{"compound": "Si2GeO6", "space_group": "C2", "system": "-2% biaxial strain in the (001) plane", "method": "vdW-DF2", "remark": "doubtful", "hole mass (harmonic mean over directions) [m_e]": 4.275}